Computed values

tetragonal ordered SrS0.25Se0.75 (space group No. 123) / PBEsol / volume: 29.1 Å³/atom
triclinic C18H22P2O4 (space group No. 2) / SevenNet-0+D3(BJ) (machine-learned potential) / volume: 9.7 Å³/atom
monoclinic Ni4Co2AuIn3 (space group No. 6), biaxially strained by +0.75% in the (001) plane / HSE06 (remark: doubtful) / volume: 16.3 Å³/atom
rhombohedral Ga4B3N6As (space group No. 160) / PET-OMat-S (machine-learned potential) / volume: 10.4 Å³/atom
monoclinic In4GaP2As3 (space group No. 8) / PET-OMAD-S (machine-learned potential) / volume: 25.9 Å³/atom
cubic CrMn2Ni (space group No. 225) / MS-B86bl (remark: doubtful) / volume: 12.8 Å³/atom
W6PtRh (space group P4/mmm), at 4.5 GPa / PBEsol / volume: 15.1 Å³/atom
orthorhombic BaSrZr2O6 (space group No. 38), biaxially strained by -2% in the (100) plane / PBEsol / volume: 14.0 Å³/atom
monoclinic Cd3S2Te (space group No. 8), biaxially strained by +1.5% in the (001) plane / HSE06 / volume: 29.1 Å³/atom
monoclinic VMoB2 (space group No. 9) / PBEsol / volume: 9.6 Å³/atom
monoclinic PdAg2F5 (space group No. 12) / SevenNet-l3i5 (machine-learned potential) / volume: 15.2 Å³/atom
Ba3TiO5 (space group P-43m) / MACE-MPA-0 (machine-learned potential) / volume: 20.4 Å³/atom
NiSnSe3 (space group C2/m) / rev-vdW-DF2 / volume: 25.0 Å³/atom
tetragonal Hf3Mn3Ru4Ir2 (space group No. 123) / SevenNet-l3i5 (machine-learned potential) / volume: 15.8 Å³/atom
HfZrPt2Pd4 (space group P4/mmm), +0.8% biaxial strain in the (110) plane / MACE-MPA-0 (machine-learned potential) / volume: 16.5 Å³/atom
triclinic Si2SO3 (space group No. 1), P1 ordering, 42% unlike pairs / HSE06 / volume: 16.9 Å³/atom